{"compound": "tetragonal TaWAu", "space_group": "No. 129", "method": "PBEsol", "K_0 [GPa]": 251}
{"compound": "inverse spinel NiFe2O4", "space_group": "No. 74", "system": "substitutional Cr on the Ni site, site fraction 1/4", "method": "HSE06", "remark": "doubtful", "calculated largest energy gap near the Fermi level [eV]": 1.515, "calculated HOMO-LUMO gap [eV]": 0.000, "total spin moment m_s of the cell [μB]": 40, "largest local spin magnetic moment μ_spin [μB]": 4.174}
{"compound": "TiW2NbO8", "system": "(010) film, about 10 Å thick (on the ordered crystal's own axes), with S for the outermost O", "method": "r2SCAN", "average DOS within approximately ±0.2 eV of the Fermi level [states/eV per atom]": 0.475}
{"compound": "orthorhombic Y2ScInN4", "space_group": "No. 25", "system": "(110)-oriented surface, film thickness 8.4 Å", "method": "MACE-MPA-0 (machine-learned potential)", "surface energy per unit area [J/m2]": 1.87}
{"compound": "RhSbS3", "space_group": "P21/m", "system": "sheet, 1 layer", "method": "LDA", "E_vac − E_VBM [eV]": 5.12}
{"compound": "YAlO3", "system": "(010)-cut slab, film thickness ~11 Å, plane indexed on the ordered lattice, Se replacing the outermost O atoms", "method": "HSE06", "calculated smallest direct gap [eV]": 1.756}
{"compound": "trigonal NbMo2RuN4", "space_group": "No. 156", "system": "neutral antisite Ru on the Mo sublattice (site 2 of 2), supercell size: 32 atoms, reference: pure elements", "method": "SevenNet-l3i5 (machine-learned potential)", "ΔE_f [eV]": 1.02}
{"compound": "orthorhombic YLuCu2C2", "space_group": "No. 69", "method": "PET-OMat-S (machine-learned potential)", "polycrystalline shear wave velocity [km s⁻¹]": 2.812, "θ_D^el [K]": 374.7}
{"compound": "monoclinic TaNbO5", "space_group": "No. 10", "system": "neutral Nb interstitial, supercell of 28 atoms", "method": "PBEsol", "remark": "doubtful: the moment doesn't fit the electron count, so bands are partly filled on this k-mesh", "total spin moment m_s of the cell [μB]": 0.757, "largest local spin magnetic moment μ_spin [μB]": 0.273}
{"compound": "BaIrAs2", "system": "(001)-cut slab, ca. 11 Å thick, in the ordered crystal's own setting", "method": "r2SCAN", "average DOS within approximately ±0.2 eV of the Fermi level [states/eV per atom]": 0.550}
{"compound": "SrCuBi", "space_group": "P-6m2", "system": "(11-20) surface, 4.5 Å film", "method": "HSE06", "E_vac − E_VBM [eV]": 3.32}
{"compound": "cubic Mg2NbIr", "space_group": "No. 216", "system": "neutral Ir vacancy, supercell of 64 atoms", "method": "HSE06", "calculated largest energy gap near the Fermi level [eV]": 0.416, "calculated HOMO-LUMO gap [eV]": 0.000}
{"compound": "tetragonal CaMgSb", "space_group": "No. 139", "system": "(100)-oriented surface, film thickness 8.8 Å", "method": "r2SCAN+SOC", "average DOS within approximately ±0.2 eV of the Fermi level [states/eV per atom]": 0.336}
{"compound": "ilmenite-type ZnTiO3", "system": "substitutional Re on the Ti site, site fraction 1/8", "method": "PBEsol", "total spin moment m_s of the cell [μB]": 3}
{"compound": "monoclinic Ti3Ni2Si4", "space_group": "No. 12", "system": "(001)-oriented surface, film thickness 20.4 Å", "method": "r2SCAN", "surface energy per unit area [J/m2]": 1.68}
{"compound": "trigonal Ga6SbAs5", "space_group": "No. 157", "system": "(10-10)-oriented surface, film thickness 6.1 Å", "method": "PBEsol", "electron affinity χ [eV]": 4.55}
{"compound": "monoclinic AgAs2", "space_group": "No. 14", "system": "(001)-oriented surface, film thickness 15.4 Å", "method": "HSE06", "E_vac − E_VBM [eV]": 5.07}
{"compound": "M-type GdTaO4", "method": "HSE12", "remark": "doubtful: the k-points may have missed a band edge, or a crossing of bands", "calculated energy gap [eV]": 6.19}
{"compound": "tetragonal ZrNbSi2As2", "space_group": "No. 99", "method": "MS-B86bl", "average DOS within approximately ±0.4 eV of the Fermi level [states/eV per atom]": 0.273}
{"compound": "monoclinic Ca2Zn3In", "space_group": "No. 8", "system": "substitutional Ag on the In site, site fraction 1/4", "method": "r2SCAN", "cell parameter a [Å]": 10.67, "cell length b [Å]": 4.588, "unit cell dimension c [Å]": 7.385, "mean dopant–neighbour distance over the 10 closest atoms [Å]": 3.021, "ΔV_atom/V_atom [%]": -1.122}
{"compound": "YBi2ScO6", "space_group": "P1", "method": "LAK", "median optical excitation energy [eV]": 6.801}
{"compound": "rhombohedral Ti2V2C3N", "space_group": "No. 166", "system": "neutral N interstitial, supercell size: 32 atoms, reference: pure elements", "method": "PBEsol", "ΔE_f [eV]": 3.82}
{"compound": "monoclinic Cu2CdSiS2Se2", "space_group": "No. 5", "system": "substitutional As on the S site, site fraction 1/8", "method": "r2SCAN", "cell parameter a [Å]": 11.98, "cell length b [Å]": 5.595, "unit cell dimension c [Å]": 5.600, "mean dopant–neighbour distance over the 4 closest atoms [Å]": 2.386, "ΔV_atom/V_atom [%]": 1.045}
{"compound": "HoOH", "space_group": "F-43m", "system": "(110) surface, 5.5 Å film", "method": "SevenNet-l3i5+D3(BJ) (machine-learned potential)", "surface energy per unit area [J/m2]": 1.22}
{"compound": "trigonal Ge3SeTe2", "space_group": "No. 156", "system": "(11-20)-oriented surface, film thickness 10.2 Å", "method": "LAK", "E_vac − E_VBM [eV]": 4.87}
{"compound": "monoclinic Sn6GeSi5", "space_group": "No. 6", "system": "neutral antisite Si on the Sn sublattice (site 5 of 6), supercell of 24 atoms", "method": "HSE12", "average DOS within approximately ±0.4 eV of the Fermi level [states/eV per atom]": 0.014}
{"compound": "orthorhombic Co6AgCu7", "space_group": "No. 38", "method": "PBEsol", "average DOS within approximately ±0.4 eV of the Fermi level [states/eV per atom]": 0.810, "near-E_F spin polarization [%]": -54.58, "largest local spin magnetic moment μ_spin [μB]": 1.636}
{"compound": "monoclinic LaLuW2O8", "space_group": "No. 5", "method": "r2SCAN", "formation enthalpy [eV/atom]": -2.89}
{"compound": "ScHfCu", "system": "(100) film, about 8 Å thick, with Au for the outermost Cu", "method": "LDA", "magnetic moment [μ_B/atom]": 0.00}
{"compound": "orthorhombic CuBiS2", "space_group": "No. 43", "system": "(100)-oriented surface, film thickness 9.5 Å", "method": "MACE-MPA-0 (machine-learned potential)", "surface energy per unit area [J/m2]": 0.18}
{"compound": "monoclinic Ba8Au2P", "space_group": "No. 12", "method": "PET-OMAD-S (machine-learned potential)", "volume [A^3/atom]": 47.2}
{"compound": "Mg5YAg6", "space_group": "P2/m", "method": "optB86b-vdW", "average DOS within approximately ±0.4 eV of the Fermi level [states/eV per atom]": 0.352}